Simulation summary

At the transition-state theory on HSE06-D3(BJ)//r²SCAN+rVV10 level, the reaction O-H* + AlH3(NMe3) → O-AlH2(NMe3)* + H2 (AlH3(NMe3) = trihydrido(trimethylamine)aluminium) on amorphous SiO2 with 4.1 OH per nm² (1.45 nm² cell, gas at 10 Pa) (remark: not checked against measurements; one patch of a glass that a learned potential made; the slab has a lower form) shows a lg(k_des/s⁻¹) for gaseous product desorption, T = 250 °C of 12.6.

At the transition-state theory on r²SCAN+rVV10 level, the reaction O-H* + GaMe3 → O-GaMe2* + CH4 (GaMe3 = trimethylgallium) at a full inhibitor layer of (dimethylamino)trimethylsilane (bound by SiMe3(NMe2) + H* → SiC3H9* + C2H7N; 2.5 per nm²), less one molecule per cell, on non-crystalline HfO2 with 6.7 surface OH groups per square nanometer (1.19 nm² cell, gas at 10 Pa) (remark: not checked against measurements; one patch of a glass that a learned potential made; with estimated vibrations) shows a lg(k_des/s⁻¹) for gaseous product desorption, T = 250 °C of 11.2 and a log10 γ (γ = reaction probability per collision) at 250 °C of -0.1.